Simulation summary

Sc4HfRh5 in P4/mmm
functional: r²SCAN
volume per atom: 16.8 A^3/atom

Ca₂GeTe₃ in #71
functional: r2SCAN+rVV10
normalized first moment of the occupied Te 5p projected density of states about the VBM: -1.70 eV

AcNaFr₂Br₆ in #225
functional: r2SCAN+rVV10
average Bader charge of Fr: 0.88 e
average Bader charge of Na: 0.87 e
average Bader charge of Ac: 2.14 e
average Bader charge of Br: -0.80 e

Hf₃CeO₈ in #1
functional: r²SCAN
bulk modulus (K): 208 GPa

Sr5CaAg6 in Immm
functional: r²SCAN
interband part of Im ε(ω) at a photon energy of 3 eV: 5.5
interband part of Im ε(ω) at a photon energy of 5 eV: 3.2

Sc₂CeCs₂S₆ in #12
functional: r2SCAN+rVV10
average Bader charge of Cs: 0.82 e
average Bader charge of Ce: 1.97 e
average Bader charge of Sc: 1.89 e
average Bader charge of S: -1.23 e

ZnZr₂Sc₂ in #139
functional: r²SCAN
volume per atom: 21.6 A^3/atom

Mg₄Ag₃F₁₂ in #204
functional: r²SCAN
Fermi-level density of states: 0.80 per eV per atom